First-principles data

## GaFeCaO₄ in Cmcm
HSE06 results
calculated least direct gap: 4.14 eV

## Na2SrP2S6·8H2O in C2/c
HSE06 results
calculated least direct gap: 4.52 eV
calculated band gap with spin-orbit coupling: 4.52 eV

## Li₂ClF in P4/nmm
HSE06 results
calculated least direct gap: 8.07 eV
calculated band gap with spin-orbit coupling: 7.98 eV

## Ca₄AsTe₂Cl in P2/m
HSE06 results
calculated least direct gap: 1.70 eV
calculated band gap with spin-orbit coupling: 1.55 eV
calculated least direct gap with spin-orbit coupling: 1.55 eV

## MoK₆P₄ in P6₃mc
HSE06 results
calculated least direct gap: 1.58 eV
calculated band gap with spin-orbit coupling: 1.49 eV

## Er₃SiO₁₀Se₂F in Pnna
HSE06 results
remark: 4f levels left out
calculated least direct gap: 5.76 eV

## V₄Ag₂CaO₁₂ in P4/nbm
HSE06 results
calculated least direct gap: 3.12 eV
calculated band gap with spin-orbit coupling: 3.09 eV

## Pb4SeS3 in R-3m
HSE06 results
calculated least direct gap: 0.78 eV
calculated band gap with spin-orbit coupling: 0.26 eV
calculated least direct gap with spin-orbit coupling: 0.26 eV

## Au2HfTe3 in C2/m
HSE06 results
calculated least direct gap: 0.81 eV
calculated band gap with spin-orbit coupling: 0.71 eV
calculated least direct gap with spin-orbit coupling: 0.81 eV

## Ca2GdOsO6 in C2/m
HSE06 results
calculated least direct gap: 2.47 eV

## Ba6Rh2PBr3 in C2/m
r2SCAN+rVV10 results
calculated least direct gap: 1.14 eV

## C₁₂H₉InO₆ in Pmc2₁
HSE06 results
calculated least direct gap: 3.20 eV
calculated band gap with spin-orbit coupling: 3.20 eV

## UInI₆ in C2/m
HSE06 results
calculated least direct gap: 0.16 eV

## AuCs₅PoO₂ in P4/mmm
r2SCAN+rVV10 results
calculated least direct gap: 1.16 eV
calculated band gap with spin-orbit coupling: 1.04 eV

## C₈H₆N₄O₈ in P2₁/c
r2SCAN+rVV10 results
calculated least direct gap: 3.84 eV

## PtNpSb in F4̄3m
r²SCAN results
calculated least direct gap: 0.14 eV
calculated band gap with spin-orbit coupling: 0.00 eV